ScZrP (Pnma) by PBEsol => density 5.24 g/cm³, states at Fermi level 0.76 per eV per atom